Computed values

Task: estimate the HSE06 result for a Ga dangling bond (backed by three N) near the interface of SiO2 on GaN(1-100) (0.7 Å into the GaN from interface 2, total charge +1, reaction: Ga-H + H on an anion → bare Ga + H2) (remark: one path at one site in one model; not checked against measurements).
Answer: E_TS relative to isolated DB⁰ + H2(g) + h⁺ at the GaN VBM -2.53 eV and E_final − [E(isolated DB⁰) + E(H2, gas) + E(h⁺ at GaN VBM)] -2.83 eV